First-principles data

monoclinic Bi4V2O11 (Cm, #8) / DFT (r2SCAN) / electron polaron mass: 5.2 m_0
orthorhombic KCeAgTe4 (Pmmn, #59) / r2SCAN+rVV10 / potassium electric field gradient (V_zz): 0.32 ×10²¹ V/m² / η of the EFG at K: 0.14 / K quadrupolar coupling magnitude: 0.465 MHz / highest zero-field quadrupole resonance frequency of the K nuclei: 0.233 MHz
monoclinic ordered Cd0.5Zn0.5Te (Cm, #8) / r2SCAN+rVV10 / rms displacement of Te along the a axis at 298 K: 0.120 Å / rms displacement of Te along the b axis at 298 K: 0.124 Å / r.m.s. amplitude of thermal vibration of Te along the c-axis at T = 298 K: 0.122 Å
rhombohedral Zr3Fe5Co3Al (R3m, #160) / r2SCAN + SOC / magnetocrystalline anisotropy constant: -0.48 MJ/m³ / magnetic anisotropy ΔE: -0.063 meV per magnetic atom
orthorhombic PtCu14Au (Amm2, #38), recoil-free γ-ray resonance absorption by gold-197 / DFT (r2SCAN) / electric quadrupole splitting at the gold nucleus: -2.12 mm/s / gold electric field gradient (V_zz): -19.9 ×10²¹ V/m² / η of the EFG at Au: 0.20
tetragonal La5AuAl19 (I4mm, #107), recoil-free γ-ray resonance absorption by gold-197 / DFT (r2SCAN) / electric quadrupole splitting at the gold nucleus: 0.15 mm/s
monoclinic ordered Ba0.5Ca0.5P2O6 (P2_1/c, #14), calculated at 300 K / DFT (r2SCAN) / median group speed of heat-carrying modes in the direction of poorest heat conduction: 1.3 km s⁻¹ / median heat-carrier lifetime in the least thermally conductive direction: 4.7 ps
orthorhombic barium dititanate (Pnma, #62), Ti_i, growth conditions most conducive to defect formation / r2SCAN with HSE06 band edges (remark: further charges may be stable) / ΔH_f (E_F = E_VBM + E_g/2): -1.91 eV
tetragonal Ba3Sr12In (P4/mmm, #123) / DFT (r2SCAN) / indium electric field gradient (V_zz): 8.80 ×10²¹ V/m² / η of the EFG at In: 0.00 / In quadrupolar coupling magnitude: 164 MHz / highest zero-field quadrupole resonance frequency of the In nuclei: 27.4 MHz
Cr(110) on B-ended TiB2(0001) (aluminium diboride structure) / r2SCAN+rVV10 / contact angle: 34 deg
orthorhombic Y3PtCu3 (Imm2, #44) / DFT (r2SCAN) / platinum electric field gradient (V_zz): 23.0 ×10²¹ V/m² / η of the EFG at Pt: 0.42
tetragonal ErCdNpO6 (P4_2nm, #102) / DFT (r2SCAN) (remark: 4f levels left out) / ΔH_f (incl. SOC): -2.764 eV/atom
β-gallium(III) oxide (C2/m, #12), Zr_Ga-Vac_O pair / DFT (r2SCAN) (remark: Zr_Ga–v_O(+3) is lower with its parts further apart) / association energy ((Zr_Ga–Vac_O)^3+ formed from Zr_Ga^+ + Vac_O^2+, isolated defects minus complex): -0.99 eV
tetragonal Ni2CuAuN (P4/mmm, #123), recoil-free γ-ray resonance absorption by gold-197 / DFT (r2SCAN) / electric quadrupole splitting at the gold nucleus: -0.85 mm/s / gold electric field gradient (V_zz): -8.06 ×10²¹ V/m² / η of the EFG at Au: 0.00
orthorhombic BiW4O12 (Fmmm, #69) / r2SCAN+U / average atomic basin volume of bismuth from Bader analysis: 15.2 Å3 / average atomic basin volume of tungsten from Bader analysis: 9.4 Å3 / average atomic basin volume of oxygen from Bader analysis: 14.0 Å3
La2IrPdZn (P4/nmm), 193Ir Mössbauer spectrum / DFT (r2SCAN) / electric quadrupole splitting at the iridium nucleus: 1.99 mm/s / iridium electric field gradient (V_zz): 12.9 ×10²¹ V/m² / η of the EFG at Ir: 0.00